First-principles data

## Sc-doped wurtzite GaN with Sc on 8.33% of cation sites, fully relaxed, one Ga44Sc4N48 SQS, uniform switching through the layered hexagonal (P6_3/mmc) structure
HSE06 on r²SCAN+rVV10 geometries results
theoretical energy band gap (at the transition state): 2.78 eV

## Sc-doped wurtzite GaN with Sc on 37.5% of cation sites, zero pressure, one Ga30Sc18N48 SQS
HSE06 hybrid DFT results
remark: this method missed its lab check
theoretical energy band gap (counting any defect levels): 3.76 eV

## polar Pca2₁ phase of ZrO2 with 6.25 cat.% Ce, (001) film, ε_xx = ε_yy = -1%, single SQS cell (Zr30Ce2O64), lowest unconstrained switching pathway found, 32 f.u. switched
HSE06 on r²SCAN+rVV10 geometries results
theoretical energy band gap (at the transition state): 4.13 eV

## antipolar Pbca ZrO2 co-doped with 6.25% La and 6.25% Ga on the cation sublattice and charge-compensated by 3.12% vacancies on the O sublattice, zero pressure, one Zr28La2Ga2O62 SQS
GGA-PBEsol results
remark: not checked against measurements
theoretical energy band gap (counting any defect levels): 3.59 eV